With DFT-PBEsol, we obtain for Ta2NbWO8 [Pmmm, #47] (remark: doubtful: the cell and its end members may not have kept one structure) an excess enthalpy over a mechanical mixture of Pmmm TaNbO4 and Pmmm TaWO4 of 5.454 meV per atom.